formula & space group & system & method & remark & result \\
\hline
amorphous InGaZnO4 & - & In atom (bonded to 5 O; 3.42 Å from the defect) at an O vacancy holding two H (charge +2; as one H on metal and a hydroxyl; the missing O was bonded to 2 In and 1 Ga; nearest metals Ga at 1.8 Å, In at 2.1 Å, In at 3.0 Å, Ga at 3.7 Å and Ga at 3.7 Å) & r²SCAN & such values missed their lab check, which had only other elements; a learned potential made the glass & C_Q(¹¹⁵In) 124 MHz; η (EFG) 0.39 \\
WCl6 adsorbed on amorphous HfO2 with 6.7 OH per nm² & - & coverage 0.84 per nm², intact & RPBE-D3//r²SCAN+rVV10 & not checked against measurements; one small patch, and a learned potential made the glass; at best metastable, as a reacted form is lower in r2SCAN+rVV10; a bond of the surface opens & adsorption energy (negative if bound) -0.84 eV \\
OH-terminated α-cristobalite SiO2(101), 4.9 single SiOH/nm² & - & reaction O-HfBr3* + H2O + H2O → O-HfBr2(OH)* + HBr + H2O (co-reactant's ligand exchange; following O-H* + HfBr4 → O-HfBr3* + HBr; the grafted Hf is bonded to one O and one OH of the surface), 1.63 nm² cell & r²SCAN+rVV10 & the saddle covers only part of the step & net Bader charge of the reacting Hf atom at the saddle point 2.56 e; net Bader charge of the reacting Br atom at the saddle point -0.69 e \\
(110) surface of molybdenum with a 2×1 superstructure of oxygen in threefold hollows at half-monolayer coverage & - & Cl atom (in Cl4Ta; bonded to Ta; one of 2 alike) of reacted TaCl5 (split into Cl4Ta (on Mo and O) and Cl (on Mo)), coverage 0.89 per nm² & RPBE ΔSCF on r²SCAN+rVV10 geometries & not checked against measurements; other products may be lower & Cl 2p3/2 BE shift (adsorbate-free surface's work function added, ref. average of the inequivalent Ta-bonded Cl atoms in TaCl5 gas) -2.47 eV \\
the gas-phase reaction TiCl2(NMe2)2 → TiCl2(NMe2) + NMe2 & - & - & r²SCAN-D4//PBE0-D3(BJ) & not checked against measurements & bond dissociation enthalpy (BDE) at 298 K 311.8 kJ/mol \\
pristine Si(001)(2×1) & - & band of the Si-N stretch of NH2 bonded to Si (mixed with the motion of the slab's own bonds; one mode per cell) at the reacting site after the step NH3(g) → NH2* + H* (at the two atoms of one dimer (bare Si and bare Si)), 2.4 nm² cell & rev-vdW-DF2 & the product may have lower forms & mean bond distance of the stretching bonds 1.735 Å \\
elementary step CCHCHCHCC* + * → CCHCHCHC* + C* on Ir(211) & - & - & harmonic transition-state theory on rev-vdW-DF2 & this method missed its lab check on barriers & log10 of the forward rate constant in s⁻¹ at 200 °C 4.1; log10 of the forward rate constant in s⁻¹ at 300 °C 5.8; log10 of the forward rate constant in s⁻¹ at 400 °C 7.1; log10 of the reverse rate coefficient in s⁻¹ per surface site at 300 °C, for unit coverages of the reacting species 4.0 \\
Zr3Al4C6 & R-3m & r2SCAN structure & r²SCAN + Boltzmann transport with a constant mean free path & this method missed its lab check; a component's sign depends on the scattering that is assumed; may not be converged; so anisotropic that a polycrystal's value can lie far from the mean & ordinary RH (B ∥ a, B → 0, 295 K) 14.1 ×10⁻¹⁰ m³/C; low-field ordinary Hall coefficient RH at 295 K for B ∥ c 1.84 ×10⁻¹⁰ m³/C; direction-averaged ordinary low-field Hall coefficient RH at 295 K (negative for electrons) 10.0 ×10⁻¹⁰ m³/C \\